Calculated properties

With r2SCAN-L, we obtain for the (110) surface of V9Mo (C2/m) (8.0 Å film) a density of electronic states g(E) within roughly 0.2 eV on either side of the Fermi level of 1.480 states/eV per atom. Calculations on a free-standing 2D crystal of Ge4Se3Te (P21/m) (1-layer-thick film) with DFT (LDA) (remark: doubtful: it relaxed to a cell whose proportions differ from the given one's by over 8%) yield an ionization energy of 4.34 eV.